Q: What does r2SCAN+rVV10 give for monoclinic HgI₄KNa (space group No. 11)?
A: The energy above the convex hull is 38 meV per atom, the cohesive energy is 2.24 eV atom⁻¹, the density is 4.65 g/cm³ and the formation energy per atom including spin-orbit coupling is -1.005 eV atom⁻¹.

Task: estimate the r²SCAN result for YFe4Al (space group F-43m).
Answer: 4d-projected electron count per Y site in the occupied bands 2.5, barycentre of the filled part of the Y 4d band referenced to the Fermi energy -2.43 eV, 3d-projected electron count per Fe site in the occupied bands 6.7, barycentre of the filled part of the Fe 3d band referenced to the Fermi energy -2.39 eV, 3p-projected electron count per Al site in the occupied bands 2.5 and barycentre of the filled part of the Al 3p band referenced to the Fermi energy -2.98 eV

Task: estimate the r²SCAN result for hexagonal Pd₆SeSn₂ (space group No. 189).
Answer: formation energy from the elements -0.4 eV atom⁻¹

Task: estimate the r²SCAN result for Mo2Fe (space group I4/mcm).
Answer: average iron spin moment with its induced spin polarisation included 0.85 μ_B

Q: What does r²SCAN give for rhombohedral Ca₂Rh₉Y (space group No. 166)?
A: The bulk modulus K is 157 GPa.

Task: estimate the r²SCAN result for tetragonal Cl₄Cu₄O₁₂Te₅ (space group No. 85).
Answer: C11 61.7 GPa, C12 31.4 GPa, C13 37.9 GPa, C33 141 GPa, C44 21.4 GPa and C66 15.1 GPa

Q: What does r²SCAN give for tetragonal AlGePd₅ (space group No. 123)?
A: The bare Drude plasma energy is 5.26 eV, the lowest bare plasma energy over all polarisations is 4.99 eV, the negative of the ratio of the real to the imaginary part of the permittivity at 633 nm is 0.24, the solar absorptance at zero transmittance is 38 %, the visible light transmittance of a 10 nm film is 18 % and the width of the hyperbolic region is 0.00 eV.

Task: estimate the r²SCAN result for BaIrGe3 (space group I4mm).
Answer: width of the hyperbolic region 0.00 eV and average interband ε₂ between 800 and 2500 nm 40

Q: What does r2SCAN+rVV10 give for triclinic BiCdSb (space group No. 1)?
A: The bare plasma frequency ωpl is 5.38 eV, the √⟨v_F²⟩ is 8.80 ×10⁵ m/s, the bulk resistivity × electron mean free path is 16.0 ×10⁻¹⁶ Ω m², the smallest principal plasma frequency is 4.78 eV, the Drude plasma energy (maximum over directions) is 6.17 eV and the resistivity × MFP along the best axis is 13.0 ×10⁻¹⁶ Ω m².

Q: What does r2SCAN+U shifted to the HSE06 gap give for rhombohedral Cl₈CsUZn₂ (space group No. 148)?
A: The RI (long-wavelength limit) is 1.74, the ion-clamped dielectric constant is 3.04, the RI at 589 nm is 1.78, the birefringence in the long-wavelength limit is 0.014, the birefringence at 589 nm is 0.017 and the constringence is 24.

Task: estimate the HSE result for trigonal Al₃Cl₁₂Dy (space group No. 151) (remark: 4f levels left out).
Answer: calculated E_gap 5.7 eV

Task: estimate the r²SCAN result for orthorhombic Ba₄Cu₆La₂O₁₃ (space group No. 69).
Answer: energy above the convex hull 2 meV per atom, cohesive energy 5.12 eV atom⁻¹ and density 6.43 g/cm³

Q: What does r2SCAN+rVV10 give for tetragonal AsCu₂Te₄ (space group No. 111)?
A: The EFG Vzz (Cu) is 1.01 ×10²¹ V/m², the Cu-site field-gradient asymmetry parameter is 0.63, the unsigned quadrupole coupling constant (QCC) of Cu is 5.36 MHz, the frequency of the uppermost Cu NQR line is 2.85 MHz, the EFG Vzz (As) is -2.58 ×10²¹ V/m² and the As-site field-gradient asymmetry parameter is 0.00.

Task: estimate the r2SCAN+rVV10 result for triclinic C₁₂H₂₄MnN₆O₈ (space group No. 2).
Answer: calculated lowest direct bandgap 1.50 eV

Q: What does r2SCAN + SOC give for C9H18CoN3OS2 (space group P-1)?
A: The valence-band spin-splitting energy is 0.00 meV, the valence-band spin-splitting strength αv is 0.00 eV Å, the SOC-induced conduction-band spin splitting is 0.00 meV and the CB spin-splitting coefficient α is 0.00 eV Å.

Q: What does r²SCAN give for BaPdGe2 (space group Cmcm)?
A: The EFG Vzz (Ba) is 2.80 ×10²¹ V/m², the Ba-site field-gradient asymmetry parameter is 0.18, the unsigned quadrupole coupling constant (QCC) of Ba is 16.0 MHz, the frequency of the uppermost Ba NQR line is 8.03 MHz, the EFG Vzz (Pd) is -3.31 ×10²¹ V/m² and the Pd-site field-gradient asymmetry parameter is 0.83.

Q: What does r²SCAN give for monoclinic Ca₂Ga₃Pd₂ (space group No. 12)?
A: The C11 is 87.4 GPa, the C12 is 51.2 GPa, the C13 is 33.7 GPa, the C22 is 142 GPa, the C23 is 71.5 GPa and the C33 is 131 GPa.

Task: estimate the r²SCAN result for monoclinic Cl₅O₆Si₂Tb₃ (space group No. 12).
Answer: b-axis electron effective mass 0.67 m0, conduction-band effective mass along a 4.4 m0 and conduction-band effective mass normal to the (001) plane 14 m0

Q: What does r²SCAN give for tetragonal GaTiZr (space group No. 129)?
A: The mean atoms-in-molecules (AIM) basin volume for Zr is 16.9 Å^3, the mean atoms-in-molecules (AIM) basin volume for Ti is 14.2 Å^3 and the mean atoms-in-molecules (AIM) basin volume for Ga is 25.0 Å^3.

Q: What does r2SCAN+rVV10 give for rhombohedral CoLa (space group No. 166)?
A: The ρ × λ (worst axis) is 60.2 ×10⁻¹⁶ Ω m² and the current spin polarisation P is 7 %.

Task: estimate the r²SCAN result for orthorhombic CoInMg₄ (space group No. 71).
Answer: EFG Vzz (Co) 2.24 ×10²¹ V/m², Co-site field-gradient asymmetry parameter 0.21, unsigned quadrupole coupling constant (QCC) of Co 22.8 MHz, frequency of the uppermost Co NQR line 4.85 MHz, EFG Vzz (In) 6.66 ×10²¹ V/m² and In-site field-gradient asymmetry parameter 0.65

Q: What does r2SCAN+U give for trigonal BaMnO₆U (space group No. 149)?
A: The average QTAIM charge of Ba is 1.70 e, the average QTAIM charge of Mn is 1.99 e, the average QTAIM charge of U is 2.98 e and the average QTAIM charge of O is -1.11 e.

Task: estimate the r²SCAN result for trigonal Cu₂NiZn₆ (space group No. 164).
Answer: volume-specific absorption cross-section σ_abs/V of a small sphere in H₂O (400–700 nm) 16 μm²/μm³ and volume-specific absorption cross-section σ_abs/V of a small sphere in H₂O (700–1350 nm) 3.9 μm²/μm³

Task: estimate the r2SCAN+U+rVV10 result for monoclinic Cl₆MnPu (space group No. 12).
Answer: effective mass of electrons 6.50 m0